InCrO<sub>2</sub> [#12], (010) biaxial strain, ε = +0.75% by GGA-PBEsol => electronic DOS in a window of about ±0.4 eV centered on the Fermi energy 0.342 states/eV per atom, largest on-site spin moment 2.649 μ_B, E<sub>strain</sub> 1.171 meV per atom, mean in-plane stress (negative in compression) 2.049 GPa
Rb<sub>2</sub>AgHoF<sub>6</sub> [#87] by SevenNet-0 (machine-learned potential) => V/N 19 Å^3/atom